Computed values

Compound, Case, Method, Remark, Preferred charge state for a Fermi level at the valence band top of amorphous InGaZnO4 [e], Charge state of lowest formation energy at the conduction band minimum of amorphous InGaZnO4 [e]
O_i point defect near the interface of a-SiO2 on a-InGaZnO4, "a-InGaZnO4, distance to interface 1: 5.7 Å, bonded neighbors at q = +2: 1 In, 1 O, 1 Zn, at q = -2: 2 Ga, 1 In, 1 Zn", TASK, one site in one model; shallow levels aren't counted; includes a wider rearrangement of the stack; the defect moves or rebonds away from this site; its depth differs with its charge, 2, -2